First-principles data

Ba2HfZrN4 in I-4 | PET-OMAD-S (machine-learned potential) | formation energy from the elements -1.34 eV/atom
ZrMo2N3 in P4/nmm | r2SCAN meta-GGA | formation energy from the elements -0.78 eV/atom